Calculations on Ge_Si[0] (site 3 of 4) in Si2CGe [Pmc21] (32-atom cell, from the pure elements) with SevenNet-0 (machine-learned potential) (remark: doubtful: it relaxed to a cell whose proportions differ from the given one's by over 8%) yield a defect formation energy of 0.46 eV.